According to DD-PBE0 on HSE06 geometries, a S–Cl defect pair (S$_{Si}$–Cl$_{i}$) in silicon (charge 0, spin 1/2, about Cs symmetry, nucleus: Si with 3 Si at 2.30 to 2.31 Å, with the most spin) has a net spin on the atom (in its Voronoi cell) of 0.383 electrons.